Calculated properties

C substituting for Si at the coincidence interface of B20 CoSi(001) with Ti-terminated TiN(111) (most stable site, one solute atom per 1.15 nm², matched at 6:15 surface cells, rotated by 0°, TiN strained by 1.5% and -2.4%) was studied in DFT (r2SCAN) (remark: an idealized interface, with no sites tried inside the TiN; may not be fully relaxed; the host has moments that may be an artifact; the interface was relaxed in a higher electronic state), where its distance from the C solute to the nearest Co atom equals 1.85 angstrom, its distance from the C solute to the nearest Ti atom equals 2.21 angstrom, its distance from the C solute to the nearest Si atom equals 2.46 angstrom, its Bader charge of the carbon solute equals -1.03 e and its V_Vor(C solute) equals 9.0 Å^3.